DFT results

[r2SCAN+rVV10] 1T-Nb2CS2, (0001) face: work function = 5.79 eV